Calculated properties

[r2SCAN meta-GGA] HgBa2CuO4 in P4/mmm, under biaxial strain of +3% in the (001) plane: density of states within about 0.2 eV of the Fermi level = 0.099 states/eV per atom, energy relative to the unstrained cell = 16.16 meV/atom, mean in-plane stress, positive in tension = 4.501 GPa
[r²SCAN+D3(BJ)] Hf2ZrTiO8 in I-4, +2.4% biaxial strain parallel to (100), zero out-of-plane strain (remark: doubtful): mean electron mass = 2.90 electron masses
[DFT (PBE)] SiC3O8 in P3m1: calculated smallest direct gap = 2.124 eV
[DFT (PBEsol)] Zn3SSe2 in I-4m2, -2% strain applied along the [001] axis: energy relative to the unstrained cell = 1.340 meV/atom, uniaxial stress, positive in tension = -0.988 GPa